DFT results

compound  symmetry  system  theory  calculated bandgap energy [eV]  experiment
Al4CoNd  Pmma, orthorhombic  -  DFT-PBEsol  0.0  -
GeSi3  P3m1, trigonal  (0001) plane strained biaxially by +1.5%  GW (G₀W₀@PBE)  0.8  -
Ti2Zr2MoC5  R3m  +3% biaxial strain in the (0001) plane, other dimensions held  RPBE  0.0  -
MoSTe  R3m  -  HSE06@PBE  0.7  -
GeSi5  Cm, monoclinic  (001) plane strained biaxially by +1.2%  PBE0@PBE  1.6  -
AlB3N2P2  P-6m2, hexagonal  -  HSE03  1.0  -
GaLiS4V  Imma, orthorhombic  (100) plane strained biaxially by +2%  DFT-PBEsol  0.0  -
NaBiO2  R-3m  -  DFT-PBE  1.0  -
CsCdF2I  Pmmm  -0.5% biaxial strain in the (001) plane  PBE+D3(BJ)  2.3  -
MgZnO2  Cm  -  HSE06@PBE  3.6  Mg0.5Zn0.5O (alloy): band gap = 4.5 eV (film)
Ba2HfO6Ru  Fm-3m, cubic  -  DFT-HSE06  0.0  -
Mo4S5Te3  Pm  +3% uniaxial strain along [010], other dimensions held  HSE06@PBE  0.7  -